Calculated properties

Within r2SCAN+rVV10, a shorted capacitor of wurtzite Al0.67Sc0.33N (0001) between Mo(110) electrodes (8 cation planes thick, ordered alloy with zigzag chains of the rarer cation, bcc Mo strained to fit the film, single domain, with Mg in place of all the outermost cations at its top interface, polarized away from the top interface) (remark: not checked against measurements) is found to have a zero-field out-of-plane polarisation of the structure at the film centre, referenced to the layered hexagonal structure of 104.0 μC/cm2, a D-field in the middle of the film of 103.0 μC/cm2, an out-of-plane strain at the film centre with respect to bulk constrained to the same in-plane lattice of -0.1 % and an average out-of-plane polar off-centering of cations relative to anions in the bulk of 0.50 Å.
Within r2SCAN+rVV10, a wurtzite-type Zn<sub>0.67</sub>Mg<sub>0.33</sub>O(0001) capacitor with Rh-terminated RhAl(001) electrodes at zero bias (8 cation planes thick, ordered alloy with zigzag chains of the rarer cation, CsCl-type RhAl strained to fit the film, abrupt single-domain model) (remark: not checked against measurements; the electrode is strained by up to 5.8%) is found to have a zero-field out-of-plane polarisation of the structure at the film centre, referenced to the layered hexagonal structure of 83.3 μC/cm2, a D-field in the middle of the film of 83.7 μC/cm2 and an out-of-plane strain at the film centre with respect to bulk constrained to the same in-plane lattice of 0.1 %.
the TiN/o-ZrO<sub>2</sub>/TiN stack in short circuit ((001)-oriented Pca2_1 film, Ti-terminated (111) electrodes) (8 cation planes thick, rock-salt TiN strained to fit the film, abrupt single-domain model, polarization counted from cubic fluorite, with 1/2 O added for each outermost cation at its top interface, polarized toward the top interface) was studied in r2SCAN+rVV10 (remark: not checked against measurements), where its P<sub>⊥</sub> (E = 0, mid-film structure, vs. cubic fluorite) equals 48.2 μC/cm2, its D-field in the middle of the film equals 46.7 μC/cm2, its out-of-plane strain at the film centre with respect to bulk constrained to the same in-plane lattice equals 0.2 % and its average out-of-plane polar off-centering of cations relative to anions in the bulk equals 0.29 Å.